DFT (r2SCAN) gives LaCuGe in P-6m2, hexagonal (-0.75% (0001) biaxial strain) (remark: without LO-TO splitting) a top zone-centre optical mode of 221 1/cm.
DFT (r2SCAN) predicts that InBiS2 in R-3m, rhombohedral ((0001)-plane biaxial strain: +2.4%, cell clamped out of plane) has a computed electronic band gap of 0.00 eV.
DFT (r2SCAN) predicts that ordered Ge1.5Si1.5C2 in Imm2, orthorhombic has a first-shell C bond distance (max.) of 2.009 angstrom.
SevenNet-l3i5 (machine-learned potential) predicts that CuZn in Pmmn, orthorhombic has a ΔH_f of -0.08 eV per atom. In experiments on CuZn (β′, Pm-3m), the formation enthalpy is -23.45 kJ/mol, or -0.1215 eV/atom (298 K).
DFT (r2SCAN) gives perovskite KNiF3 in Pm-3m, cubic (+0.75% (001) biaxial strain) a magnetization M of 0.00 μB/atom.
B1WC gives SbS2 in C2/m, monoclinic (starting from the C2 structure) a computed electronic band gap of 1.77 eV.
hybrid DFT (HSE06) predicts that ordered Sr0.5Ca0.5FeO2 in I4/mmm, tetragonal has a computed electronic band gap of 0.00 eV.
PET-OMat-S (machine-learned potential) predicts that Sr3CuTiO6 in C2/c, monoclinic has a G_VRH of 52.55 GPa, a Young's modulus (Voigt–Reuss–Hill average) of 133.1 GPa, a ν_VRH of 0.267, an aggregate compressional wave velocity V_P of 5.722 km s⁻¹, a v_t (polycrystal) of 3.228 km s⁻¹ and a θ_D^el of 442.8 K.
DFT-PBEsol gives Fe7InN2 in P4/mmm an atomic volume of 10.6 Å³/atom.
DFT-PBEsol predicts that TaW4V4 in I4/mmm, tetragonal has a single-crystal elastic constant C33 of 379.1 GPa, a single-crystal elastic constant C44 of 54.56 GPa, a ν_VRH of 0.379, an aggregate compressional wave velocity V_P of 4.907 km s⁻¹, a v_t (polycrystal) of 2.167 km s⁻¹ and a θ_D^el of 297.8 K.
DFT-PBEsol gives Hg2SnSTeSe in Cmcm, orthorhombic an atomic volume of 24.6 Å³/atom.
DFT (LDA) gives AlBN2 in P3m1 an atomic volume of 8.0 Å³/atom.